First-principles data

Formula & Symmetry & Case & Functional & Remark & Lattice parameter a [Å] \\
\hline
Be+Ti co-substituted AlN in the zinc blende structure (cation site fractions: Be 12.5%, Ti 12.5%) & - & zero stress, one Al$_{36}$Be$_{6}$Ti$_{6}$N$_{48}$ special quasirandom structure (SQS) & PBEsol & not checked against measurements & 4.358 \\
Re & P6$_{3}$/mmc & - & r²SCAN & in r2SCAN the structure is unstable, or nearly so, even before it's strained & 2.756 \\